First-principles data

K2TiGeSe4 (space group Fddd) by the Bethe-Salpeter equation (on r²SCAN's bands) => Bethe-Salpeter binding energy Eb of the first singlet exciton 0.739 eV, first bright exciton energy above S1 0.000 meV, energy difference ΔE between the first non-dark singlet state and the lowest singlet state 0.000 meV, total oscillator strength f_tot of the first bright exciton 0.17 per nm³, polarization-maximized oscillator strength of the lowest bright excitonic transition 0.5 per nm³, exciton singlet–triplet splitting 153.0 meV
K2SnO2 (space group P212121) by the Bethe-Salpeter equation (on r²SCAN's bands) => Bethe-Salpeter binding energy Eb of the first singlet exciton 0.672 eV, first bright exciton energy above S1 0.000 meV, total oscillator strength f_tot of the first bright exciton 1.48 per nm³, polarization-maximized oscillator strength of the lowest bright excitonic transition 4.4 per nm³, exciton singlet–triplet splitting 554.6 meV
Ba2SrWO6 (barium strontium tungsten oxide) (space group Fm-3m) by the Bethe-Salpeter equation (on r²SCAN's bands) => Bethe-Salpeter binding energy Eb of the first singlet exciton 1.033 eV, first bright exciton energy above S1 498 meV, total oscillator strength f_tot of the first bright exciton 1.33 per nm³, exciton singlet–triplet splitting 295.1 meV
RbZrSF3 (space group Pmma) by the Bethe-Salpeter equation (on r²SCAN's bands) => Bethe-Salpeter binding energy Eb of the first singlet exciton 0.846 eV, first bright exciton energy above S1 0.000 meV, energy difference ΔE between the first non-dark singlet state and the lowest singlet state 0.000 meV, total oscillator strength f_tot of the first bright exciton 1.43 per nm³, polarization-maximized oscillator strength of the lowest bright excitonic transition 4.3 per nm³, exciton singlet–triplet splitting 181.3 meV
lutetium oxysulphide (space group P-3m1) by the Bethe-Salpeter equation (on r²SCAN's bands) => Bethe-Salpeter binding energy Eb of the first singlet exciton 0.232 eV
ordered K0.2Na0.8Cl (space group I4/m) by the Bethe-Salpeter equation (on r²SCAN's bands) => Bethe-Salpeter binding energy Eb of the first singlet exciton 1.050 eV, first bright exciton energy above S1 0.000 meV, energy difference ΔE between the first non-dark singlet state and the lowest singlet state 0.000 meV, total oscillator strength f_tot of the first bright exciton 3.91 per nm³, polarization-maximized oscillator strength of the lowest bright excitonic transition 11.7 per nm³, exciton singlet–triplet splitting 140.4 meV
ordered Cs0.5Na0.5BeCl3 (space group P1), gap: G0W0 by the Bethe-Salpeter equation (on r²SCAN's bands) => Bethe-Salpeter binding energy Eb of the first singlet exciton 1.055 eV, first bright exciton energy above S1 0.000 meV, energy difference ΔE between the first non-dark singlet state and the lowest singlet state 0.000 meV, total oscillator strength f_tot of the first bright exciton 0.91 per nm³, polarization-maximized oscillator strength of the lowest bright excitonic transition 2.7 per nm³, exciton singlet–triplet splitting 213.1 meV
Cs2CaSnCl6 (cesium calcium tin chloride) (space group Fm-3m) by the Bethe-Salpeter equation (on r²SCAN's bands) => Bethe-Salpeter binding energy Eb of the first singlet exciton 0.809 eV, first bright exciton energy above S1 0.000 meV, total oscillator strength f_tot of the first bright exciton 5.61 per nm³, exciton singlet–triplet splitting 1062.5 meV